Computed values

## HfZr3SeTe7 [Pm]
LDA results
computed band gap: 0.0 eV